Computed values

1. CuNi7 (Fm-3m), Al substituting for Ni (next to 12 Ni), 1 in 28: MACE-MPA-0 (machine-learned potential) ΔE_sub -1.56 eV
2. 1T-HfSe2 (P-3m1), Cl at the Se position (Cl_Se), 1 in every 18 substituted: SCAN (remark: doubtful: it includes the strain energy of another functional's geometry) ΔE_sub -0.54 eV
3. monoclinic Sn3SiGe2C6 (Cm), B at the Ge position (B_Ge), 1 in every 6 substituted: GGA-PBE ΔE_sub 1.86 eV
4. NaNbWO6 (R3), Mo substituting for W, 1 in 4: optB88-vdW (remark: doubtful: it includes the strain energy of another functional's geometry) ΔE_sub 1.08 eV
5. cubic Mo6PtAl (Pm-3), Cu at the Pt position (Cu_Pt), 1 in every 4 substituted: PET-OMat-S (machine-learned potential) ΔE_sub 1.55 eV
6. tetragonal AlIn2Ga2P5 (I-4m2), As at the P position (As_P) (next to 4 In), 1 in every 25 substituted: GGA-PBEsol (remark: doubtful: it includes the strain energy of another functional's geometry) ΔE_sub 0.15 eV
7. tetragonal Mg4CdO5 (I4/m), Cu at the Cd position (Cu_Cd), 1 in every 4 substituted: vdW-DF-cx (remark: doubtful: it includes the strain energy of another functional's geometry) ΔE_sub 1.17 eV
8. rhombohedral MoCoNi3Si7 (R3m), Ge at the Si position (Ge_Si) (site 5 of 7), 1 in every 21 substituted: PET-OMat-S (machine-learned potential) ΔE_sub 0.43 eV